* cubic thallium metal (space group Im-3m), relaxed using the r2SCAN functional: r2SCAN + Boltzmann transport with a constant relaxation time (remark: this method missed its lab check on Hall coefficients for a constant mean free path; the lattice has imaginary phonons at 295 K in one or more functionals) ordinary weak-field Hall coefficient at 295 K (negative if electron-like) -0.606 ×10⁻¹⁰ m³/C
* Zr5Pt3 (space group P63/mcm), r2SCAN structure: r2SCAN+SOC + Boltzmann transport with a constant relaxation time (remark: the same calculation in r2SCAN missed its lab check on Hall coefficients for a constant mean free path; may not be converged; so anisotropic that a polycrystal's value can lie far from the mean) ordinary weak-field Hall coefficient at 295 K (negative if electron-like) (field along a) -0.657 ×10⁻¹⁰ m³/C, ordinary weak-field Hall coefficient at 295 K (negative if electron-like) (field along c) 3.42 ×10⁻¹⁰ m³/C, ordinary weak-field Hall coefficient at 295 K (negative if electron-like) (averaged over directions) 0.703 ×10⁻¹⁰ m³/C
* Zr2InC MAX phase (space group P63/mmc), r2SCAN structure: r2SCAN+SOC + Boltzmann transport with a constant relaxation time (remark: the same calculation in r2SCAN missed its lab check on Hall coefficients for a constant mean free path; the mean Hall coefficient's sign depends on the scattering that is assumed; so anisotropic that a polycrystal's value can lie far from the mean) ordinary weak-field Hall coefficient at 295 K (negative if electron-like) (field along a) -3.23 ×10⁻¹⁰ m³/C, ordinary weak-field Hall coefficient at 295 K (negative if electron-like) (field along c) 2.43 ×10⁻¹⁰ m³/C, ordinary weak-field Hall coefficient at 295 K (negative if electron-like) (averaged over directions) -1.34 ×10⁻¹⁰ m³/C
* orthorhombic CuHfSi (space group Pnma), at the r2SCAN equilibrium geometry, lattice constants ordered b < a < c: PBEsol + Boltzmann transport with a constant relaxation time (remark: the same calculation in r2SCAN missed its lab check on Hall coefficients for a constant mean free path) ordinary weak-field Hall coefficient at 295 K (negative if electron-like) (field along a) 3.14 ×10⁻¹⁰ m³/C, ordinary weak-field Hall coefficient at 295 K (negative if electron-like) (field along b) 3.78 ×10⁻¹⁰ m³/C, ordinary weak-field Hall coefficient at 295 K (negative if electron-like) (field along c) 2.74 ×10⁻¹⁰ m³/C, ordinary weak-field Hall coefficient at 295 K (negative if electron-like) (averaged over directions) 3.22 ×10⁻¹⁰ m³/C
* Hf3P2 (space group Pnma), r2SCAN structure, axes b < c < a: r2SCAN+SOC + Boltzmann transport with a constant mean free path (remark: the same calculation in r2SCAN missed its lab check) ordinary weak-field Hall coefficient at 295 K (negative if electron-like) (field along a) -8.59 ×10⁻¹⁰ m³/C, ordinary weak-field Hall coefficient at 295 K (negative if electron-like) (field along b) -26.5 ×10⁻¹⁰ m³/C, ordinary weak-field Hall coefficient at 295 K (negative if electron-like) (field along c) -6.37 ×10⁻¹⁰ m³/C, ordinary weak-field Hall coefficient at 295 K (negative if electron-like) (averaged over directions) -13.8 ×10⁻¹⁰ m³/C
* C15 YIr2 (space group Fd-3m), r2SCAN structure: PBEsol + Boltzmann transport with a constant mean free path (remark: the same calculation in r2SCAN missed its lab check; the mean Hall coefficient's sign depends on the scattering that is assumed) ordinary weak-field Hall coefficient at 295 K (negative if electron-like) 5.14 ×10⁻¹⁰ m³/C
* alpha-Zr (space group P63/mmc), r2SCAN structure: PBEsol + Boltzmann transport with a constant relaxation time (remark: the same calculation in r2SCAN missed its lab check on Hall coefficients for a constant mean free path) ordinary weak-field Hall coefficient at 295 K (negative if electron-like) (field along a) -1.96 ×10⁻¹⁰ m³/C, ordinary weak-field Hall coefficient at 295 K (negative if electron-like) (field along c) 3.56 ×10⁻¹⁰ m³/C, ordinary weak-field Hall coefficient at 295 K (negative if electron-like) (averaged over directions) -0.118 ×10⁻¹⁰ m³/C
* orthorhombic HgNa (space group Cmcm), r2SCAN-optimized geometry with lattice parameters c < a < b: LAK + Boltzmann transport with a constant mean free path (remark: the same calculation in r2SCAN missed its lab check; so anisotropic that a polycrystal's value can lie far from the mean) ordinary weak-field Hall coefficient at 295 K (negative if electron-like) (field along a) -4.82 ×10⁻¹⁰ m³/C, ordinary weak-field Hall coefficient at 295 K (negative if electron-like) (field along b) -3.26 ×10⁻¹⁰ m³/C, ordinary weak-field Hall coefficient at 295 K (negative if electron-like) (field along c) -4.71 ×10⁻¹⁰ m³/C, ordinary weak-field Hall coefficient at 295 K (negative if electron-like) (averaged over directions) -4.26 ×10⁻¹⁰ m³/C